Compound; Space group; Case; Theory; Surface energy [J/m²]
NbTaN2 (11-20) surface; P-6m2; film thickness 5.9 Å; GGA-PBEsol; 3.27
trigonal Te (0001) surface; -; film thickness 6.0 Å; SevenNet-l3i5 (machine-learned potential); 0.23